First-principles data

| Crystal | Method | Minimum bond length from adsorbed-species carbon to surface iridium [Å] | Minimum bond length from adsorbed-species oxygen to surface iridium [Å] | Longest O-C bond length in the adsorbate [Å] | r$_{max}$(C–C), adsorbate-internal bonds [Å] | Longest C-H bond length in the adsorbate [Å] |
|---|---|---|---|---|---|---|
| adsorbed OCCH$_{2}$CC(O)O on Ir(100) | rev-vdW-DF2 | 2.06 | 2.10 | 1.42 | 1.53 | 1.11 |